Calculated properties

HSEsol predicts that Y3AlTe6 [R-3] has a calculated energy band gap of 0.99 eV.
r2SCAN+D3(BJ) gives C12H12N2S2 [P-1, No. 2] a m_h* (harmonic average over directions) of 1.901 mₑ.